Formula	Space group	Case	Method	Remark	Maximum host-atom displacement [Å]
C2 N5 V2 Zr5	P1	v_N^{0} center (site 5 of 5), cell size N_atoms = 28	r2SCAN	doubtful: the cells may differ in a second way, such as a distortion that only some of them made, so their differences needn't come from the stated change	0.159
Al8 Hf1 Sc3	P3m1	C_i^{0} center, cell size N_atoms = 36	r2SCAN	-	0.297
Pt2 Sr1 Zr2	I4/mmm	Pt_i^{0} center, cell size N_atoms = 25	r2SCAN	-	0.464
CsYCdBr6	P312	neutral Br interstitial, 27-atom cell	r2SCAN	-	1.122
Al1 Ru6 Ti5	Immm	H_i^{0} center, cell size N_atoms = 24	r2SCAN	-	0.082
Fe1 O6 Sr2 Ta1	Fm-3m	H_i^{0} center, cell size N_atoms = 30	r2SCAN	not the ground state	0.195
As2 Ga3 In3 N4	Cm	V_In^{0} center (next to 1 N), cell size N_atoms = 36	r2SCAN	-	0.588
BaZn3Ga	I4mm	neutral Zn interstitial, 25-atom cell	r2SCAN	-	0.653
disilicon carbide (Si2C)	P2/m	C_i^{0} center, cell size N_atoms = 24	r2SCAN	-	0.568
In8Se7S	P3m1	neutral F interstitial, 48-atom cell	r2SCAN+D3(BJ)	-	0.107
Se2 Sn1 Zn1	Pmmn	O_i^{0} center, cell size N_atoms = 32	r2SCAN	-	1.254
Al6 As5 Sb1	Pmm2	Sb_i^{0} center, cell size N_atoms = 48	r2SCAN	-	2.760
ordered Ge0.5Si2.5N4	I-4	N_i^{0} center, cell size N_atoms = 28	HSE06	-	0.813
Cu1 Si4 Ti4	C2/m	Ti_i^{0} center, cell size N_atoms = 27	r2SCAN	-	1.096
GeSi7	I-42m	neutral F interstitial, 32-atom cell	r2SCAN	-	0.569
ordered In0.6Ga0.4Sb	Cm	Ga_i^{0} center, cell size N_atoms = 30	r2SCAN	-	0.176
Al6 Ga1 P7	R3	Cu_i^{0} center, cell size N_atoms = 28	r2SCAN	-	0.070
Ge1 Rb2 Zn1	Cmcm	Li_i^{0} center, cell size N_atoms = 32	r2SCAN	-	0.894
Au1 In4 Ni1	P4/mmm	H_i^{0} center, cell size N_atoms = 24	r2SCAN	-	0.138
ZnBi2MnO6	R3	neutral O interstitial, 30-atom cell	HSE06	-	0.901
Ge3 Se2 Sn3 Te4	P1	Se_i^{0} center, cell size N_atoms = 24	r2SCAN+rVV10	-	1.012
As1 Ir4 La2 P3	P-4m2	Ir_i^{0} center, cell size N_atoms = 30	r2SCAN	-	1.209
Ca4 Sc1 Te8 Y3	R-3m	Y_i^{0} center, cell size N_atoms = 32	r2SCAN	-	2.445
Rb3BiF6	R3	neutral F vacancy (site 2 of 2), 30-atom cell	r2SCAN	-	0.953
CaMg2S3	Immm	neutral Cu interstitial, 30-atom cell	r2SCAN	-	0.380
Ca4 Ge1 Se5	I4	F_i^{0} center, cell size N_atoms = 30	r2SCAN	-	0.437
KThCuS3	Cmcm	neutral Cu-on-S antisite (5-fold site), 36-atom cell	PBEsol	-	0.180
In4 Ni1 Pd1	Fmmm	Ni_i^{0} center, cell size N_atoms = 24	r2SCAN	-	0.136
Cd3HgZn3S7	R3m	neutral F interstitial, 42-atom cell	r2SCAN	-	0.232
Sn3Ge3Si	Cm	neutral H interstitial, 42-atom cell	r2SCAN	-	0.484
beryllium selenide (BeSe)	P4/nmm	H_i^{0} center, cell size N_atoms = 64	r2SCAN+D3(BJ)	-	0.059
germanium selenide (GeSe)	Cm	Cu_i^{0} center, cell size N_atoms = 30	r2SCAN	-	0.125